Simulation summary

compound, symmetry, theory, remark, result
Rb3Ag2MgF9, P-3m1, HSE06, -, sizes of the largest moments within atomic spheres (Ag) 0.56 μB; sizes of the largest moments within atomic spheres (F) 0.17 μB
ordered KI₀.₂₅Br₀.₅Cl₀.₂₅, Imma, r2SCAN+rVV10, -, formation energy -1.97 eV/atom
YCo₄As₂, P4₂/mnm, r2SCAN, -, formation energy -0.47 eV/atom
BaLaZn₂Si₂, P3̄m1, r2SCAN, -, states at the Fermi level per eV per atom of its element (Ba 5d) 1.11; states at the Fermi level per eV per atom of its element (La 5d) 1.32; states at the Fermi level per eV per atom of its element (La 4f) 0.070; states at the Fermi level per eV per atom of its element (Zn 3d) 0.010; states at the Fermi level per eV per atom of its element (Si 3p) 0.16
Ba₂AgSi, Amm2, r2SCAN, -, plasma frequency 1.91 eV; rms Fermi velocity 2.79 ×10⁵ m/s; resistivity times mean free path 40.9 ×10⁻¹⁶ Ω m²; lowest plasma frequency 1.17 eV; highest plasma frequency 2.70 eV; resistivity times mean free path along best axis 22.7 ×10⁻¹⁶ Ω m²
FeTe₂, Pa3̄, r2SCAN, -, bulk over shear modulus 0.98; longitudinal sound speed 3.49 km/s; transverse sound speed 2.30 km/s; mean sound speed 2.52 km/s; Debye temperature 257 K; minimum lattice thermal conductivity 0.53 W/(m K)
PdPt₇Cu₄, P3̄m1, r2SCAN, -, mean Bader basin volume (Pd) 14.2 Å³; mean Bader basin volume (Pt) 16.1 Å³; mean Bader basin volume (Cu) 10.7 Å³
Sr2SiS8O28, P21/c, r2SCAN, -, "electrons per atom (filled shells, Si 3p) 1.0; band centre from the valence band top (filled shells, Si 3p) -8.64 eV; electrons per atom (filled shells, S 3p) 1.3; band centre from the valence band top (filled shells, S 3p) -6.63 eV; electrons per atom (filled shells, O 2p) 4.8; band centre from the valence band top (filled shells, O 2p) -3.33 eV"
Na₄PmTb₃Te₈, R3̄m, r2SCAN+rVV10, 4f levels left out, energy above hull 1 meV/atom; density 5.72 g/cm³; formation energy with spin-orbit coupling -1.561 eV/atom
Ba2Zn3Ga2, C2/m, r2SCAN, -, states at the Fermi level 0.64 per eV per atom
ordered Sr₀.₅Ca₀.₅RuGe, P4mm, r2SCAN, -, plasma frequency 1.74 eV; rms Fermi velocity 2.97 ×10⁵ m/s; resistivity times mean free path 50.7 ×10⁻¹⁶ Ω m²; lowest plasma frequency 0.87 eV; highest plasma frequency 2.05 eV; resistivity times mean free path along best axis 38.1 ×10⁻¹⁶ Ω m²
Dy₅Tl₃, P6₃/mcm, r2SCAN, -, absorption of a small sphere in water (400 to 700 nm) 21 μm²/μm³; absorption of a small sphere in water (700 to 1350 nm) 5.6 μm²/μm³
Mn₃Pd₄Ag, Pmmm, r2SCAN, -, shear modulus 61.7 GPa; Young's modulus 161 GPa; Poisson ratio 0.31; density 9.60 g/cm³; hydrostatic bulk modulus 140 GPa; universal anisotropy index 1.2
UP2O7, P1, HSE06, -, sizes of the largest moments within atomic spheres (U) 1.69 μB
Ra2CrH6, Fm-3m, HSE06, -, computed band gap 0.00 eV
Mo4FeB3, I4/mcm, r2SCAN, -, mean Bader basin volume (Mo) 13.1 Å³; mean Bader basin volume (Fe) 9.7 Å³; mean Bader basin volume (B) 9.0 Å³
Ga₂GeTe₄, I4̄, r2SCAN+rVV10, -, "electrons per atom (filled shells, Ga 4s) 1.2; band centre from the valence band top (filled shells, Ga 4s) -7.73 eV; electrons per atom (filled shells, Ga 4p) 1.9; electrons per atom (filled shells, Ge 4s) 1.9; band centre from the valence band top (filled shells, Ge 4s) -7.52 eV; electrons per atom (filled shells, Ge 4p) 2.0"
Sr4Mg3Ag2, C2/m, r2SCAN, -, width of hyperbolic range 0.00 eV; mean interband ε2 from 800 to 2500 nm 36
ZnIrTeO6, P-31c, r2SCAN, -, "electrons per atom (filled shells, Te 5p) 1.3; band centre from the valence band top (filled shells, Te 5p) -7.02 eV; electrons per atom (filled shells, O 2p) 5.0; band centre from the valence band top (filled shells, O 2p) -4.40 eV"
LaRuSbO, P4/nmm, HSE06, -, computed band gap with spin-orbit coupling 0.00 eV
Ba2MgIn4Sn3, P-4m2, r2SCAN, -, mean Bader charge (Ba) 1.29 e; mean Bader charge (Mg) 1.23 e; mean Bader charge (In) -0.52 e; mean Bader charge (Sn) -0.58 e
ScPtZn₃, Pm3̄m, r2SCAN, -, mean Bader charge (Sc) 1.57 e; mean Bader charge (Pt) -1.50 e; mean Bader charge (Zn) -0.02 e
TiCuSn₄, P4/mcc, r2SCAN, -, field gradient Vzz (Ti) -1.78 ×10²¹ V/m²; field gradient's asymmetry (Ti) 0.00; quadrupole coupling size (Ti) 10.7 MHz; highest NQR line (Ti) 2.28 MHz; field gradient Vzz (Cu) -0.92 ×10²¹ V/m²; field gradient's asymmetry (Cu) 0.00
YIrPdSi₂, I4̄m2, r2SCAN, -, formation energy -1.02 eV/atom
USe₂Br, Cmcm, r2SCAN+rVV10, -, "electrons per atom (filled shells, U 6d) 2.6; electrons per atom (filled shells, U 5f) 2.8; band centre from the Fermi level (filled shells, U 5f) -1.14 eV; electrons per atom (filled shells, Se 4p) 4.2; band centre from the Fermi level (filled shells, Se 4p) -2.23 eV; electrons per atom (filled shells, Br 4p) 5.1"
Zr₁₂CuAl₃, P4/mmm, r2SCAN, -, interband ε2 (3 eV) 15; interband ε2 (5 eV) 6.4
K₃Ce₂MgS₆, C2/m, r2SCAN+rVV10, -, nearest neighbours (Mg–S) 2.72 Å; nearest neighbours (Ce–S) 2.78 Å; nearest neighbours (K–S) 3.16 Å
Sr₂InSbP, P2₁/m, r2SCAN+rVV10, -, interband ε2 (3 eV) 11; interband ε2 (5 eV) 7.2
Hf3ZrN3, I-43m, r2SCAN, -, states at the Fermi level per eV per atom of its element (Hf 5d) 0.51; states at the Fermi level per eV per atom of its element (Zr 4d) 1.06; states at the Fermi level per eV per atom of its element (N 2p) 0.12
C14H18N12NiO8, P-1, r2SCAN+rVV10, -, electron mass (at 9° from [01−1]) 5.0 m_e; electron mass (at 9° from the normal to the bc plane) 9.5 m_e; electron mass (at 8° from [011]) 23 m_e
C₁₇H₉ClO₃, P1̄, HSE06, -, computed band gap 3.34 eV
In6TeO12, R-3, HSE06, -, computed least direct gap 2.87 eV; computed band gap with spin-orbit coupling 2.87 eV; computed least direct gap with spin-orbit coupling 2.87 eV